zinc-blende indium phosphide, interstitial C atom (Cᵢ), q = +2 / PBEsol (remark: from a small supercell, whose images affect the defect strongly) / on-site force constant of C (softest direction): 1.5 eV/Å² / on-site force constant of C (intermediate direction): 1.5 eV/Å² / on-site force constant of C (stiffest direction): 48.0 eV/Å²
V_O near the SiO₂/4H-SiC interface, polar (0001) and (000-1) faces, 3.1 Å into the amorphous SiO2 from interface 1, the Si face, (0001), of 4H-SiC against SiO2, total charge 0, reaction: Si-Si + a free H atom → Si• + H-Si, or a bridge of H / LC-ωPBE (remark: one path at one site in one model; not checked against measurements) / reverse barrier: 2.35 eV
shorted MIM capacitor with a wurtzite Al₀.₆₇Sc₀.₃₃N(0001) dielectric and Ir(111) electrodes, 8 cation planes thick, ordered alloy with zigzag chains of the rarer cation, fcc Ir strained to fit the film, abrupt single-domain model, polarized from bottom to top, with one N moved from the film's outermost layer into the electrode at the top interface, one per 55 Å², neutral cell / PBEsol on r²SCAN+rVV10 geometries (remark: not checked against measurements) / energy to move that N into the electrode: 2.95 eV
rock-salt magnesium oxide, vacancy-B pair (V_Mg–B_Mg), q = 0, S = 1/2, approximate Cs symmetry / r²SCAN on HSE06 geometries (remark: HSE06, which gave the structure, may spread the hole too far) / net spin on all the B atoms: 0.00 electrons / net spin on all the Mg atoms: -0.02 electrons / net spin on all the O atoms: 1.02 electrons
indium gallium oxide (amorphous, 3 In per 1 Ga), O atom (bonded to 3 In at 2.04 to 2.15 Å) (the lower in coupling of 2 such), pristine, quenched model 6 / r2SCAN (remark: such values missed their lab check; a learned potential made the glass; the sign means little, as η is near 1) / quadrupole coupling C_Q of ¹⁷O: -4.82 MHz / field-gradient asymmetry η: 0.91
a Si vacancy near the interface of nitrided SiO2 on Si0.75Ge0.25(110) strained to Si, 2.7 Å into the Si0.75Ge0.25 from interface 1, at a site bonded to 2 Ge + 2 Si / r2SCAN (remark: one site in one model; shallow levels aren't counted; a nearby site is lower; a lower state of another sort isn't counted; the defect moves or rebonds away from this site; includes a wider rearrangement of the stack; its rebonding leaves an atom further out short of a bond) / stable charge with the Fermi level at the VBM of Si0.75Ge0.25: 0.00 e / stable charge with the Fermi level at the CBM of Si0.75Ge0.25: -1 e
trinickel aluminide (Ni₃Al) (Pm3̄m, #221), randomly distributed Ni vacancies, 4% of Ni sites or 2.9 defects per 100 total sites, initial magnetic moments parallel / PBEsol / shortest distance from Al to the nearest Al: 3.27 Å / shortest distance from Al to the nearest Ni: 2.41 Å / shortest distance from Ni to the nearest Ni: 2.43 Å
gallium zinc oxide (amorphous, 5 Ga per 1 Zn), O atom (bonded to 3 Ga at 1.83 to 2.04 Å), pristine, quenched model 7 / r2SCAN (remark: such values missed their lab check; a learned potential made the glass) / quadrupole coupling C_Q of ¹⁷O: 6.86 MHz / field-gradient asymmetry η: 0.08
polar orthorhombic (Pca21) HfO2 with Sc on 12.5% of the cation sites and Mo on 6.25% of the cation sites, stress-free, one quasi-random Hf26Sc4Mo2O64 cell / r²SCAN+rVV10 / mean Bader charge of Sc: 2.13 e / mean Bader charge of Hf: 2.73 e / mean Bader charge of Mo: 2.84 e / mean Bader charge of O: -1.33 e
rock-salt GaN co-doped with 12.5 at.% Be and 12.5 at.% Hf (cation basis), σ = 0, single SQS configuration, Ga₃₆Be₆Hf₆N₄₈ / PBEsol (remark: not checked against measurements) / lattice constant a: 4.268 Å
pristine RuO₂(110), ordered monolayer of the amine C8H19N (R-NH2 → RNH2*, R = octyl), grafting density 2.55 molecules/nm², 1 per simulation cell / optB88-vdW on rev-vdW-DF2 geometries (remark: this kind of calculation missed its lab check; r2SCAN+rVV10's magnetism here may be an artefact; such changes were mostly too negative; noisy by about 0.05 eV; without spin, though the layer may be magnetic) / change in work function on coating: -1.77 eV
Sb substituting for W in amorphous W₆₄B₂₀N₁₆, site average / RPBE on r²SCAN geometries (remark: not checked against measurements; a learned potential made the glass; other atoms move most in some hops; some hops don't start from their lowest state; some hops differ from the host atom's; only 2 sites gave a value; sites were chosen for an easy hop of the host's atom) / activation energy of the vacancy hop relative to W's own (barrier difference less binding): -1.55 eV
unmodified tantalum (110), ordered monolayer of the alkyne C10H18 (R-C≡CH → RCC* + ½ H2, R = octyl), grafting density 4.35 molecules/nm², 1 per simulation cell / optB88-vdW on rev-vdW-DF2 geometries (remark: not checked against measurements; noisy by about 0.05 eV) / work function of the uncoated surface: 4.99 eV
dissociation step N₂H₄(ad) → 2 NH₂(ad) on Ir(111) initially covered with 1.9 × 10¹⁴ acac per cm², 1.61 nm² cell, acac: acetylacetonate / r²SCAN+rVV10//rev-vdW-DF2 (remark: the same calculation in rev-vdW-DF2 missed its lab check on clean surfaces' barriers) / activation barrier from the adsorbed reactant: 0.26 eV / reverse activation barrier from the separately adsorbed products: 1.33 eV
wurtzite aluminum nitride (P6₃mc, #186), Tc substitutional on Al (Tc_Al), charge +1, spin 1/2, about Cs symmetry, nucleus: Tc with 4 N at 1.90 to 2.07 Å, part of the defect and with the most spin / HSE06 (remark: not checked against measurements) / quadrupole coupling eQVzz/h of ⁹⁹Tc: -45.1 MHz / field-gradient asymmetry η: 0.11
regular Si-Si bond with added NH near the interface of SiO2 on Si(001), 0.2 Å deep in a-SiO₂, measured from interface 2 / r2SCAN (remark: one site in one model; shallow levels aren't counted; a lower structure may be missing) / stable charge across the gap of Si: 0.00 e
cobalt aluminide (CoAl) (Pm3̄m, #221), interstitial He atom (Heᵢ), most favorable site, He coordination: 2 Co, reference state: He(g) / PBEsol on rescaled r²SCAN geometries (remark: not checked against measurements; run without spin, though r2SCAN would give the crystal moments) / solution energy (without zero-point energy): 5.36 eV / solution energy (with zero-point energy from r2SCAN): 5.46 eV
indium gallium oxide (amorphous, 1 In per 2 Ga), 108 O atoms, pristine, quenched model 5 / r2SCAN (remark: not checked against measurements; a learned potential made the glass) / standard deviation over atoms of the initial-state O 1s shift: 0.32 eV / lowest initial-state O 1s binding-energy shift (relative to their mean): -0.89 eV / highest initial-state O 1s binding-energy shift (relative to their mean): 0.81 eV
gaseous CHF=CF, name: 1,2-difluorovinyl radical / binary-encounter-Bethe (BEB) theory on G0W0 levels//ωB97X-D3(BJ) (remark: not checked against measurements) / total electron-impact ionization cross section at 12 eV: 0.119 Å² / total electron-impact ionization cross section at 15 eV: 0.468 Å² / total electron-impact ionization cross section at 20 eV: 1.30 Å² / total electron-impact ionization cross section at 30 eV: 3.17 Å² / total electron-impact ionization cross section at 50 eV: 5.15 Å² / total electron-impact ionization cross section at 70 eV: 5.90 Å²
Pca2₁ ZrO₂ with Ba on 6.25% and Ta on 12.5% of the cation sites, σ = 0, single SQS configuration, Zr₂₆Ta₄Ba₂O₆₄ / r²SCAN+rVV10 (remark: not checked against measurements) / lattice constant a: 5.304 Å / lattice constant b: 5.098 Å / lattice constant c: 5.102 Å
a-InGaZnO (In:Ga:Zn = 1:4:1), O atom (bonded to 1 In, 1 Ga and 1 Zn at 1.86 to 2.11 Å), pristine, quenched model 8 / HSE06 on r²SCAN geometries (remark: such values missed their lab check; a learned potential made the glass) / quadrupole coupling C_Q of ¹⁷O: 4.37 MHz
copper (Cu) (Fm3̄m, #225), cleavage along a (100) plane doped with Ga at Cu sites, Ga coverage 3.92 atoms nm⁻² or 1 per 4 primitive 1×1 cells, no net cell charge, cleavage through a 1.79 Å interlayer gap / r2SCAN (remark: this method missed its lab check) / change in the relaxed work of separation per Ga atom (its segregation energy from the crystal to the new surface, negative if it embrittles): -0.45 eV / relative change in the relaxed work of separation (from the pure crystal's): -8.1 %
monoclinic zirconium dioxide (P2₁/c, #14), Mn substitutional on Zr (Mn_Zr), total magnetic moment 3 μB for q = 0 and 4 μB for q = -1 / HISS (remark: from an extrapolated curve; such barriers missed their lab check, and real ones can be far lower) / classical capture barrier from the configuration-coordinate curves (electron capture at charge 0): 1.27 eV
clean rutile SnO₂(110), ordered monolayer of the sulfonic acid C8H18O3S (R-SO3H → RSO3* + H*, R = octyl, H* on a surface anion), grafting density 2.33 molecules/nm², 1 per simulation cell / r²SCAN+rVV10 on rev-vdW-DF2 geometries (remark: not checked against measurements; sensitive to the slab's thickness) / reaction energy per molecule (from the uncoated surface and the gas, negative if favourable): -3.94 eV
diffusion of subsurface O toward the Pt(111) surface, 5 O adatoms per cell (10.6 per nm²), the least tightly bound one going from its lowest-energy absorbed state 2.15–4.3 Å deep to the lowest-energy one up to 2.15 Å deep, the rest staying on the surface / rev-vdW-DF2 (remark: not checked against measurements; the layer reconstructs the surface, and other reconstructions may be lower; a whole plane shifted sideways, so it may depend on the slab's size; metastable, as a structure with a displaced host atom lies lower; the saddle leads to a state with a displaced host atom; not the effective barrier, as the route passes a lower minimum that would trap the atom) / energy of the saddle point relative to the starting site (without zero-point energy): 0.18 eV
rock-salt GaN co-doped with 25 at.% Zn and 25 at.% Sn (cation basis), σ = 0, single SQS configuration, Ga₂₄Zn₁₂Sn₁₂N₄₈ / r²SCAN+rVV10 / effective coordination number of N: 5.5 / mean bond length of N: 2.149 Å
a-InGaZnO (In:Ga:Zn = 1:2:1), O atom (bonded to 2 In, 1 Ga and 1 Zn; to 2 In and 2 Ga without the defect; 2.42 Å from the defect) at an O vacancy (charge 0; the missing O was bonded to 1 In and 2 Zn; nearest metals Zn at 1.6 Å, In at 1.6 Å, Zn at 1.9 Å, Ga at 3.4 Å and Ga at 3.6 Å) / r2SCAN (remark: such values missed their lab check; a learned potential made the glass) / quadrupole coupling C_Q of ¹⁷O: 3.20 MHz / field-gradient asymmetry η: 0.58
H-elimination step cyclo[CCH(O)CH₂CH₂CCHCH₂CH₂]* → cyclo[CCH(O)CH₂CH₂CCHCHCH₂]* + H* on an Rh(100) slab / rev-vdW-DF2 (remark: this method missed its lab check; the path may rise further; only an estimate, as no saddle converged) / activation barrier from the adsorbed reactant: 0.28 eV
a-InGaZnO (In:Ga:Zn = 2:3:1), Zn atom (bonded to 4 O; 3.77 Å from the defect) at an O vacancy (charge 0; the missing O was bonded to 3 In; nearest metals In at 1.8 Å, In at 2.0 Å, In at 2.5 Å, Zn at 3.4 Å and Ga at 3.5 Å) / LAK on r²SCAN geometries (remark: such values missed their lab check; a learned potential made the glass) / quadrupole coupling C_Q of ⁶⁷Zn: 30.2 MHz
bare TiO₂ anatase (101) surface, surface O atom (bonded to 2 Ti, and to Al of the adsorbate; 0.1 Å above the adsorbate-free surface's top heavy atom; one of 2 alike) beside the adsorbed product of the step AlMe2* → AlMe* + Me* (earlier: AlMe3 monomer dissociates at its bond to Me), coverage = 0.86/nm2 / r²SCAN+rVV10 (remark: the product may have lower forms) / shortest bond length O-Ti: 1.96 Å / longest bond length O-Ti: 2.00 Å / bond length O-Al (to the adsorbate): 1.78 Å
Ge-Ge bond cleavage in Ge(OH)₂F-GeH₃ (a cluster model of germanium) by HF₂⁻ in aqueous solution, extra explicit waters: 3, etchant: 1 M, mechanism: associative / r²SCAN-D4/SMD//B3LYP-D4 (remark: this method missed its lab check; B3LYP-D4 and ωB97M-V disagree, so the saddle may be misplaced; ωB97M-V's barriers for Ge and SiGe are far above those from measured etch rates) / Gibbs energy barrier at 25 °C (largest rise from the reactants or any minimum reached first): 118.3 kJ/mol / log10 of the Eyring rate per bond in s⁻¹ (25 °C, 1 mol/L of etchant): -7.9
HfCl₄ + CH₃CH₂OH → Hf(CH₃CH₂O)Cl₃ + HCl (gas-phase protonolysis) / ωB97M-V//ωB97X-D3(BJ) (remark: this method missed its lab check on activation energies) / activation enthalpy at 298 K (from separated reactants, singlet path): -7.4 kJ/mol